Compound  Space group  Theory  Result
InGa₃Sb₄(210) surface  Pmn2₁  r²SCAN  surface energy 0.44 J/m2
Hf3ZnC2Bi  R3m  r²SCAN  formation energy -0.65 eV/atom
Ti₃Tl₂B₄  P-3m1  r²SCAN  formation energy -0.65 eV/atom
TaW2MoTcO15  P-1  r²SCAN  mean surface energy of the equilibrium shape 0.27 J/m²; share of the equilibrium shape on its main form of face 69 %; flatness of the equilibrium shape 3.8; elongation of the equilibrium shape 1.32; sphericity of the equilibrium shape 0.62; formation energy of a 5 nm particle -2.129 eV per atom
Li₈Te₃S  I4/mmm  r²SCAN  volume 21.1 Å³/atom
ReTc3  P63/mmc  r²SCAN  magnetic moment 0.00 μB/atom
MoOsIr2  P2/m  r²SCAN  volume 14.4 Å³/atom
AgGaP2S6  C2  r2SCAN+rVV10  barrier to sliding 1.15 meV/Å²